First-principles data

1. Nb5Mo4Cu (101) (space group No. 123), 9.4 Å film: r²SCAN near-Fermi-level density of states (DOS, window half-width ≈ 0.2 eV) 0.933 states/eV per atom